First-principles data

[PET-OMAD-S (machine-learned potential)] AlC₆Si₅Ti₁₂ [P6̄2m, no. 189]: VRH shear modulus G = 115.7 GPa, E_VRH = 278.8 GPa, stiffness matrix element C11 = 286.2 GPa, stiffness matrix element C12 = 83.87 GPa, stiffness matrix element C13 = 93.77 GPa, stiffness matrix element C33 = 304.5 GPa
[DFT (r2SCAN)] PtRh₃Sr₂ [R3̄m, no. 166], at a pressure of 2.5 GPa: density of states within about 0.2 eV of the Fermi energy = 0.804 states/eV per atom
[vdW-DF2] Cd₃Ni₂Zr [P6/mmm, no. 191]: V/N = 20.0 Å^3/atom
[hybrid DFT (HSE06)] AlIrSrTi [F4̄3m, no. 216]: E_form = -0.16 eV per atom
[hybrid DFT (HSE06)] NiO₄V [P2/c, no. 13], at a pressure of 1.5 GPa: maximum local spin moment = 0.967 Bohr magnetons
[DFT (PBEsol)] ZnCd4S3Se2 [R3m]: harmonic mean of the directional hole effective masses = 0.275 mₑ
[MACE-MPA-0 (machine-learned potential)] Sr2HfNbSe6 [P4/mmm] (remark: without LO-TO splitting): highest Γ-point phonon frequency = 237 cm⁻¹
[hybrid DFT (HSE06)] InN, sheared by +4.5% between the [112̄0] and [11̄00] axes: calculated direct gap Eg,dir = 0.631 eV, strain-induced change in total energy = 6.070 meV atom⁻¹, shear component of the stress tensor = 2.856 GPa; vs experimental value: unstrained InN (P63mc): band gap = 0.7 eV (300 K, direct)
[DFT (PBEsol)] LuMg₃N₃O₃Y₂ [C2/m, no. 12], in the Mg₃LuSc₂N₃O₃ lattice: electron band mass = 0.13 mₑ
[HISS] CoFe₂Mn [I4/mmm, no. 139] (remark: doubtful: it relaxed to a cell whose proportions differ from the given one's by over 8%): magnetic moment per atom = 3.01 μB per atom
[DFT-LDA] GeRh₄TiZn₂ [P4/mmm, no. 123], under biaxial strain of -1% in the (001) plane: density of states within about 0.2 eV of the Fermi energy = 0.281 states/eV per atom
[PET-OMat-S (machine-learned potential)] PtSi₂Ta₂ [Immm, no. 71]: bulk modulus B = 211 GPa